With r2SCAN meta-GGA, we obtain for the (001) surface of Hf2N (Pnnm) (6.4 Å film) a work function φ of 3.36 eV.

With EAM (force field), we obtain for WMoPt4 (No. 123) an average volume per atom of 15.6 Å3/atom.

With DFT (PBEsol), we obtain for the (0001) hexagonal close-packed Sn surface (t_film = 16.0 Å) a D(E) averaged from about 0.2 eV below to about 0.2 eV above EF of 0.610 states/eV per atom.

Calculations on the (010) Cd5S3SeTe surface (No. 44) (t_film = 6.4 Å) with DFT (PBEsol) yield an E_vac − E_VBM of 5.25 eV.